With r2SCAN+rVV10, we obtain for Nb(110) deposited on GaN(11−20) (remark: this method failed its lab check) a separation work of 2.96 J/m2, a work of adhesion Wad (at most 2γ_metal) of 2.96 J/m2 and a contact angle of 79 degrees.